Calculated properties

We ran RPBE//r2SCAN+rVV10 on the etch step *Ga + *OH + HF(g) → *Ga-F + H2O(g) (HF turning OH into H2O; once the site has reacted with 1 HF) on pristine β-Ga2O3(010) (in-plane cell area of 1.37 nm²) (remark: not checked against measurements; the surface is metastable, as it has a lower form) and found that its adsorption energy before reaction (negative if bound) is 0.02 eV, its reaction energy (from the separated reactants to the separated products) is 0.32 eV and its reaction energy (from the separated reactants to the adsorbed products, before desorption) is -0.64 eV.

When the reaction O-H* + Sb(OEt)3 → O-Sb(OEt)2* + EtOH (first ligand exchange) on (0001)-oriented α-Al2O3 with a hydroxylated surface, 15.3 bridge-bonded OH per nm² (surface supercell of 1.37 nm²) is calculated with r2SCAN+rVV10 (remark: not checked against measurements), the adsorption energy before reaction (negative if bound) is -1.28 eV, the reaction energy (from the separated reactants to the separated products) is -0.59 eV, the reaction energy (from the separated reactants to the separated products, at the best site found) is -0.97 eV, the reaction energy (from the separated reactants to the adsorbed products, before desorption) is -0.62 eV and the desorption energy of the gaseous product is 0.03 eV.

When the etch step (*CH2)(*O)2SiF + H(g) → (*CH2)(*O)SiHF + *O• (H• breaking the Si-O back bond, from the Si side; CH2 in place of one of the site's O neighbours) on α-cristobalite SiO2(101) with 4.9 single silanols per nm² (1.63 nm² cell) is calculated with HSE06-D3(BJ)//r2SCAN+rVV10 with a ωB97M-V cluster correction (remark: not checked against measurements), the adsorption energy before reaction (negative if bound) is -0.01 eV and the reaction energy (from the separated reactants to the product) is 2.08 eV.

When the reaction AlCl3(g) → AlCl2* + Cl* (dissociative adsorption; AlCl2 goes to the Ge rest atom and Cl to the Ge adatom) at an adatom and the nearest rest atom (bare Ge and bare Ge) on clean Ge(111)-(2×2) with adatoms (surface supercell of 1.66 nm²) is calculated with RPBE//r2SCAN+rVV10 (remark: not checked against measurements), the adsorption energy before reaction (negative if bound) is -0.71 eV and the reaction energy (from the separated reactants to the product) is -0.03 eV.

When the reaction N-SiHCl2* + NH2 → N-SiCl2* + NH3 (hydrogen abstraction by a radical; following N-H* + SiHCl3 → N-SiHCl2* + HCl; the grafted Si is bonded to one NH of the surface) on β-Si3N4(0001) surface with 6.0 NH2/nm² and 6.0 NH/nm² (simulation cell of area 1.50 nm²) is calculated with RPBE//r2SCAN+rVV10 (remark: not checked against measurements; no other adsorption site was searched), the adsorption energy before reaction (negative if bound) is -0.02 eV.

We ran HSE06-D3(BJ)//r2SCAN+rVV10 with a CCSD(T) cluster correction on the etch step (*Si)SiCl3 + Cl(g) → *Si• + SiCl4(g) (Cl• breaking the last Si-Si back bond; once the site has reacted with 2 HCl) on Si(100) 2×1 with both atoms of every dimer bearing one H (cell area 1.18 nm²) (remark: not checked against measurements; without the halogen atom's spin-orbit coupling) and found that its adsorption energy before reaction (negative if bound) is -0.10 eV.

We ran RPBE//r2SCAN+rVV10 on the reaction O-H* + Si2Cl6 → O-Si(SiCl3)Cl2* + HCl (first ligand exchange; SiCl3 = trichlorosilyl) on hydroxylated wurtzite ZnO(10-10), with 3.0 terminal OH, 3.0 bridging OH and 3.0 H2O per nm² (1.34 nm² cell) (remark: not checked against measurements; that state lies past the path's highest saddle) and found that its adsorption energy before reaction (negative if bound) is 0.76 eV.

When the reaction WF6 → WF5* + F* (dissociative adsorption) on unpassivated monoclinic HfO2(-111) surface (surface supercell of 1.31 nm²) is calculated with HSE06-D3(BJ)//r2SCAN+rVV10 (remark: not checked against measurements), the adsorption energy before reaction (negative if bound) is -2.67 eV, the reaction energy (from the separated reactants to the product) is -2.75 eV and the reaction energy (from the separated reactants to the product, at the best site found) is -2.80 eV.

When the etch step F2(g) → F (on a further Ge) + F (on the site's own Ge), with none of the surface's bonds parted, though Si-Ge is stretched to 2.9 Å (the first reaction of F2 near the Ge-Si dimer bond of (*Ge)2(*SiF)GeF) on 2×1-reconstructed Si0.5Ge0.5(100) surface, one F per dimer atom (cell area 1.22 nm²) is calculated with r2SCAN+rVV10 (remark: not checked against measurements; one random arrangement of the alloy), the adsorption energy before reaction (negative if bound) is -0.22 eV.

We ran r2SCAN+rVV10 on the reaction ZnEt2 → ZnEt* + Et* (dissociative adsorption) on bare GaN(10-10) (0.99 nm² cell) (remark: not checked against measurements; crowded by its periodic images) and found that its adsorption energy before reaction (negative if bound) is -1.66 eV.

We ran r2SCAN+rVV10 on the reaction AsH2C(CH3)3(g) + CH3* → AsHC(CH3)3* + CH4(g) (exchange with a surface group; the molecule's H atom bonds to the surface group's C atom, and the rest of the molecule stays on the surface) at a surface In atom on otherwise adsorbate-free InSb(110) surface (with an H-terminated Sb neighbour, 1.80 nm² supercell) (remark: not checked against measurements) and found that its adsorption energy before reaction (negative if bound) is -0.92 eV, its reaction energy (from the separated reactants to the separated products) is -1.00 eV, its reaction energy (from the separated reactants to the adsorbed products, before desorption) is -1.22 eV and its desorption energy of the gaseous product is 0.23 eV.

We ran r2SCAN+rVV10 on the reaction GaCl3(g) → GaCl2* + Cl* (dissociative adsorption; GaCl2 goes to the N atom and Cl to the Al atom) at two top atoms that face each other across a trough (bare Al and bare N) on clean AlN(10-10) (1.23 nm² cell) (remark: not checked against measurements) and found that its adsorption energy before reaction (negative if bound) is -3.98 eV.